Calculated properties

crystal, space group, theory, formation enthalpy [eV/atom], experiment
BrCu, Fm-3m, HSEsol, -0.34, "BrCu (F-43m): formation enthalpy -105.02 kJ/mol, or -0.54423 eV/atom (298 K)"
LiN2, P6_3/mmc, r2SCAN meta-GGA, -0.28, -
F6Ni2Sr, I-42m, r2SCAN+U, -2.90, -
BaFe4O8Sr, P-31m, r2SCAN+U, -2.17, -